First-principles data

1. bare monoclinic ZrO2(-111), surface Zr atom (bonded to 6 O, and to Cl of the adsorbate; 1.3 Å below the adsorbate-free surface's top heavy atom; one of 2 alike) beside reacted SiH3Cl (split into SiH3 (on O) and Cl (on Zr)), coverage 0.75 per nm²: r2SCAN on r2SCAN+rVV10 geometries (remark: other products may be lower) ground-state Bader charge of Zr 2.63 e, final-state Bader charge of Zr, including the core-hole charge 2.65 e, spread of initial-state Zr 3d5/2 binding-energy shifts over like sites (maximum minus minimum) 0.20 eV
2. ZrSi2 (Cmcm, No. 63), dissolved W, chemical potentials bounded by the elemental phases or spontaneous vacancy formation, competing compounds not considered: DFT-r2SCAN (remark: this method missed its lab check; this route is in doubt) Q (V_Zr mechanism, equilibrium, Zr-rich, from the most stable site) 8.46 eV, activation energy for Zr-vacancy-mediated diffusion at equilibrium under Si-rich conditions, referenced to the most stable site 5.88 eV
3. a shorted capacitor of wurtzite AlN (0001) between Ru(0001) electrodes, 8 cation planes thick, hcp Ru strained to fit the film, abrupt single-domain model, with 1/3 N added for each outermost cation at its top interface, polarized away from the top interface, at the interface that the polarization points toward: r2SCAN+rVV10 (remark: not checked against measurements) interlayer spacing between the last cation layer of the film and the first electrode layer 2.49 Å, buckling of the first electrode layer 0.05 Å, QTAIM charge per unit area on the closer half of the electrode -5.52 e/nm², average Bader charge of the film's outermost N atoms -2.38 e, maximum vertical offset Δz of the film's N from its outermost cations (positive toward the electrode) -0.61 Å
4. alpha-Al2O3, W in an interstitial position, total magnetic moment 1 μB for q = +3 and 2 μB for q = +2, metastable configuration at q = +3: DD-r2SCAN (remark: one charge is never the lowest (negative U); the same atoms are lower as another defect; such barriers missed their lab check, and real ones can be far lower) Marcus barrier for hole capture in charge state +2 1.77 eV
5. Zn(Me-amd)(C2H5) dissociation on Co(0001) (Zn(Me-amd)(C2H5)* → Zn(C2H5)* + Me-amd*), Me-amd: N,N'-dimethylacetamidinate: rev-vdW-DF2 (remark: this method missed its lab check; no saddle, as the path falls straight to the products; a reactant or product has no intact minimum) top of the proposed energy profile, with the gas-phase reactant as the zero of energy -2.27 eV
6. β-Ga2O3, Mn replacing Ga, octahedral Ga site, neutral charge state with 4 unpaired electrons: DFT-PBEsol Mn-O bond length (2 nearest O atoms) 1.92 Å, Mn–O bond-stretching force constant (2 nearest O neighbours) 7.4 eV/Å², d(Mn–O) for the 3rd nearest O atom 1.97 Å, k_stretch(Mn–O) for the 3rd nearest O 5.6 eV/Å², d(Mn–O) for the 4th nearest O atom 2.01 Å, bond-stretching force constant k between Mn and its 4th closest O atom 3.7 eV/Å²
7. amorphous oxide with a metal composition of In:Ga:Zn = 3:1:1, In atom (bonded to 5 O; 3.58 Å from the defect) at interstitial H (charge -1; as a hydroxyl; nearest metals In at 2.6 Å, Zn at 2.8 Å, In at 2.8 Å, In at 2.9 Å and In at 3.0 Å): LAK on r2SCAN geometries (remark: such values missed their lab check, which had only other elements; a learned potential made the glass; it may ionize in a larger cell; metals trap two of the electrons, and in HSE06 such forms are almost never as stable as charge +1; includes a lasting rearrangement of the glass) ¹¹⁵In C_Q 225 MHz
8. α-quartz SiO2, F replacing O neighboring Sn replacing Si, total magnetic moment 1 μB for q = 0 and 0 μB for q = -1, metastable configuration at q = 0: HISS (remark: it has rearranged away from the named sites; one vibration describes it poorly; such values missed their lab check) Huang–Rhys factor in charge state 0, starting from the geometry of charge state -1 63, effective harmonic phonon energy of the q = 0 potential energy curve in the 0/-1 configuration coordinate diagram 19 meV, Huang–Rhys factor in charge state -1, starting from the geometry of charge state 0 69, effective harmonic phonon energy of the q = -1 potential energy curve in the 0/-1 configuration coordinate diagram 20 meV, emission bandwidth at 0 K for electron capture by a center of charge 0 0.58 eV, free-to-bound emission linewidth at 0 K (hole capture in charge state -1) 0.55 eV
9. SiH2I2* dissociation to SiH2I* + I* over F-precovered (15.4 nm⁻²), Si-terminated C54-TiSi2(111), supercell area of 1.36 nm²: optB88-vdW//rev-vdW-DF2 (remark: the same calculation in rev-vdW-DF2 missed its lab check on clean surfaces' barriers; the layer has a lower arrangement that the search missed; the surface itself rearranges; counts from the reactant's rearranged layer; the top may be too high, as its layer is in a higher form than the reactant's; may include a further rebuilding of the surface) saddle-point energy with respect to the gaseous reactant 1.85 eV
10. extra rhodium atom in sp² amorphous BN, q = +2, midgap Fermi level, mean over the most stable site in each supercell: PBEsol on r2SCAN geometries (remark: not checked against measurements; the glass is a bond-switching model; the glass settled further in some cells) solution energy relative to bulk Rh 3.31 eV, solution energy relative to an isolated Rh atom -3.37 eV
11. reaction Ru(tmm)(CO)3* → Ru(CO)3* + tmm* on Al/Ru-terminated RuAl(110), tmm: trimethylenemethane: r2SCAN+rVV10//rev-vdW-DF2 (remark: this method puts whole depositions too far uphill; a pose with a barely broken bond is lower; the slab's lower magnetic state isn't used) energy of reaction with all species adsorbed separately -1.37 eV
12. wurtzite ZnO, vacancy-mediated Sc diffusion on the Zn sublattice, path: the lowest for long-range travel within one plane, charge -1: DFT-HSE06 (remark: a rival form or path lies close; not checked against measurements) volume of migration, defined as +∂E_m/∂p 2.5 Å^3, strain derivative of the migration barrier for biaxial strain in the (001) plane (tensile positive) 5 meV/%, smallest signed change in migration barrier per unit tensile strain over all orientations, uniaxial stress along [100] -4 meV/%, maximum strain derivative of the migration barrier over orientations, uniaxial stress along [100] (tensile strain positive) 10 meV/%
13. HfO2, recoiling Hf atom, monoclinic P2_1/c baddeleyite structure with a < b < c and β = 99°, CN = 7 (O), 192-atom cell, 0 K, knock-on direction [0.39 -0.19 -1], 57° off aiming at a bonded neighbour, line of flight 1.2 Å from the O atom 3.5 Å in front, one MD trajectory after a 42.8 eV recoil: r2SCAN molecular dynamics (remark: may be off, as a trajectory didn't conserve energy well) ΔE_pot at 1040.06 fs (relative to the pristine crystal) 8.15 eV
14. transition state of the gas-phase protolysis Mo((CH3)3CN)2Cl2 + HCOOH → Mo((CH3)3CN)2(HCOO)Cl + HCl, along the singlet reaction coordinate: ωB97X-D3(BJ) distance between the H and Cl atoms of the bond being made 1.36 Å, Mayer bond order between the bond-forming H and Cl atoms 0.78
15. bare Ir(111), C atom (bonded to H, C and Co, and to Ir of the surface) of intact adsorbed dicobalt hexacarbonyl tert-butylacetylene, coverage 0.63 per nm²: PBEsol ΔSCF on r2SCAN+rVV10 geometries (remark: not checked against measurements; partly dissociated, with a bond stretched by over 18%; at best metastable, as a reacted form is lower) core-level C 1s binding-energy shift (relative to C bonded to H, C and 2 Co in gaseous CCTBA, after adding the adsorbate-free surface's work function) -1.08 eV
16. amorphous In-Ga-O with In:Ga = 1:2, In atom (bonded to 5 O at 2.05 to 2.31 Å), pristine, quenched model 8: HSE06 on r2SCAN geometries (remark: such values missed their lab check, which had only other elements; a learned potential made the glass; the sign means little, as η is near 1) ¹¹⁵In C_Q 124 MHz
17. single-layer MoS2 loaded with 2.9 nm⁻² of added Cl, recoil ejection of Cl from the surface, chlorine at the very top of the slab, attached through 1 Cl–Mo bond, recoiling perpendicularly outward, 0 K, 1.40 nm² cell: r2SCAN molecular dynamics (remark: not checked against measurements) estimated asymptotic outward kinetic energy of Cl for an initial recoil energy of 3.439 eV 0.14 eV, estimated asymptotic outward kinetic energy of Cl for an initial recoil energy of 4.769 eV 1.49 eV
18. diffusion of subsurface H toward the Si/Ti-terminated TiSi(210) surface, axes b < c < a, 1.0 H atoms/nm², from its most stable site up to 2.15 Å deep to that on the surface: BEEF-vdW on rescaled rev-vdW-DF2 geometries (remark: not checked against measurements) overall activation energy (no ZPE) 0.39 eV
19. an antiparallel bilayer of GaSe-type InS in AbbA CbbC stacking, sites lettered from the bottom, anions in capitals: r2SCAN+rVV10 (remark: not checked against measurements) VBM energy at 0.18 of the way from Γ to K, with the vacuum level above the slab set to zero -6.374 eV, layer 1 character of the valence-band maximum (bottom layer = 1) 50 %, layer 2 character of the valence-band maximum (bottom layer = 1) 50 %, energy of the conduction band bottom at the zone centre with the top-side vacuum level set to zero -4.533 eV, CBM weight on layer 1 from the bottom 50 %, CBM weight on layer 2 from the bottom 50 %
20. bilayer of H-WSTe (Te-W-S from the bottom) on H-WSTe (S-W-Te from the bottom) in AbA CbC stacking, stacking notation starts at the bottom, capitals mark anions: HSE06-D3(BJ) on r2SCAN+rVV10 geometries (remark: not checked against measurements; sensitive to the layer spacing, which this method didn't relax) relative energy with respect to AbA BaB stacking 94.33 meV per unit cell
21. unmodified rhodium (111), ordered monolayer of the thiol C11H24OS (R-SH → RS* + ½ H2, R = 11-hydroxyundecyl): r2SCAN+rVV10 on rev-vdW-DF2 geometries (remark: not checked against measurements; a small difference, which magnifies errors) reaction energy per additional molecule as coverage goes from 4.02 to 4.60 nm⁻² (negative if favourable) -2.9 eV, reaction energy per additional molecule as coverage goes from 4.60 to 5.36 nm⁻² (negative if favourable) -1.3 eV
22. Ge (Fd-3m, No. 227), P on Ge's site at the 90° Shockley partial, Burgers vector 1/6⟨112⟩, line along ⟨110⟩, glide plane (111), core structure: glide set, with the single-period reconstruction, one defect per 16.1 Å of line: DFT-r2SCAN nearest-neighbor distance of P at the dislocation core, charge state -1 2.37 Å, Löwdin charge on P at the dislocation core in charge state -1 -0.06 e, distance of the lowest-energy site from the dislocation core centre, charge state -1 1.6 Å, excess Voronoi volume of its most stable site in the clean dislocation core, for charge state -1 -0.6 %
23. gaseous SiMe3(OCH2CF3), name: trimethyl(2,2,2-trifluoroethoxy)silane: G0W0@ωB97X-D3(BJ)//ωB97X-D3(BJ) ionisation energy of occupied level 1, counted from the highest, degenerate levels grouped 10.6 eV, ionisation energy of occupied level 2, counted from the highest, degenerate levels grouped 11.0 eV, ionisation energy of occupied level 3, counted from the highest, degenerate levels grouped 12.1 eV, ionisation energy of occupied level 4, counted from the highest, degenerate levels grouped 12.1 eV, ionisation energy of occupied level 5, counted from the highest, degenerate levels grouped 13.9 eV, ionisation energy of occupied level 6, counted from the highest, degenerate levels grouped 14.0 eV
24. a Si dangling bond (backed by three Si) with added NH2 near the interface of Al2O3 on Si(001), 0.9 Å into the Si from interface 1, the upper (001) face of Si against Al2O3: DFT-r2SCAN (remark: one site in one model; shallow levels aren't counted; a lower structure may be missing; the passivant also bonds to other atoms; its depth differs with its charge) equilibrium charge state for any Fermi level position in the Si gap 0.00 e
25. TaN (P-6m2, No. 187), free-standing 1.3 nm thick (0001) film, 9 atomic planes, Ta termination on each side, ordered Cl adsorption on the top surface at 6.7 atoms nm⁻², [1-100] transport at 300 K: DFT-r2SCAN (remark: not checked against measurements; a slightly lower magnetic state may exist; the adsorbed atoms are so close that they probably repel and overlap) G_ball/W 4.76 G₀/nm, ballistic conductance per unit cross-sectional area 0.284 ×10¹⁵ S/m², ballistic conductance per unit area normalised by its bulk value 7.93, fraction of bulk conductivity at the same constant scattering time 6.46
26. SiO2/Si3N4 stack, Si atom (bonded to 3 N at 1.82 to 1.93 Å; 5.5 Å from the defect's centre; 2.1 Å into the amorphous Si3N4 from the interface) at a Si dangling bond (backed by three N) with Al in place of the Si (charge -3; spin moment 1 μB; 2.1 Å into the amorphous Si3N4 from the interface) in a stack: PBEsol ΔSCF on HSE06 geometries (remark: atoms' shifts narrowly missed their lab check; one small model of the interface; the mean of any spin-split line; the frozen core made Si's shifts 12% too large in test molecules) XPS binding-energy shift of Si 2p from the same atom's defect-free value -3.67 eV
27. extra Pt atom on the surface of free-standing pentagonal monolayer PdSe2: DFT-HSE06 (remark: the same atoms are lower as another defect; a charge is only barely stable; such values missed their lab check) E(0/+) - E_VBM 0.06 eV, E_CBM - E(0/+) 2.16 eV, (+1/0) charge transition level relative to the vacuum level -5.92 eV
28. Mg/Sb co-substituted anatase TiO2 with 4 Mg and 8 Sb on the Ti sublattice per 12 f.u., minimum-energy configuration among those examined, no residual stress, sp. gr. Cm: HSE06 on r2SCAN+rVV10 geometries (remark: not checked against measurements) theoretical band gap 2.81 eV
29. BN (F-43m, No. 216), Si replacing B neighboring a vacancy on the B sublattice, most stable geometry for each charge state: DFT-HSE06 (remark: not checked against measurements) ε(-1/-2) − E_VBM at ΔV/V = -1.5% (hydrostatic) 3.013 eV, ε(-1/-2) − E_VBM at ΔV/V = +1.5% (hydrostatic) 2.937 eV, thermodynamic transition level -1/-2 above the valence band edge for -2% biaxial strain on (001), in the most stable defect orientation 2.959 eV, thermodynamic transition level -1/-2 above the valence band edge for +2% biaxial strain on (001), in the most stable defect orientation 2.721 eV, ε(-1/-2) − E_VBM for the lowest-energy orientation under [110] uniaxial stress at -1% strain 2.975 eV, ε(-1/-2) − E_VBM for the lowest-energy orientation under [110] uniaxial stress at +1% strain 2.907 eV
30. Ni2Al3 (P-3m1, No. 164), S trapped at a vacancy of Al, minimum-energy Al position, S coordination: 5 Ni + 6 Al: DFT-r2SCAN S vibrational energy ħω (lowest of three modes, frozen host lattice) 20 meV, intermediate ħω of the three localized S modes in a rigid host lattice 20 meV, highest vibrational mode energy ħω of S (host atoms fixed) 26 meV
31. amorphous oxide with a metal composition of In:Ga:Zn = 1:4:1, O atom (bonded to 2 In, 1 Ga and 1 Zn; 3.23 Å from the defect) at interstitial H (charge -1; as a hydroxyl; nearest metals Ga at 2.2 Å, Ga at 2.7 Å, Ga at 2.7 Å, Ga at 2.8 Å and In at 3.0 Å): HSE06 on r2SCAN geometries (remark: such values missed their lab check; a learned potential made the glass; metals trap two of the electrons, and in HSE06 such forms are almost never as stable as charge +1; includes a lasting rearrangement of the glass) C_Q(¹⁷O) -3.07 MHz
32. beta-Si3N4 (P63/m), C on N's site next to a vacancy of N, on the N site with 3 Si neighbours at a mean 1.73 Å and the N site with 3 Si neighbours at a mean 1.74 Å, net spin 0 μB at charge 0 and 1 μB at charge -1: DFT-HSE06 (remark: such energies were too low in their lab check) vertical luminescence energy for conduction-band electron capture, initial defect charge 0 0.67 eV, vertical optical ionization energy, electron to the conduction band, initial charge state -1 3.40 eV, vertical emission energy for recombination of a valence band hole with the defect in charge state -1 2.37 eV, vertical optical transition energy for hole ionization at q = 0 5.10 eV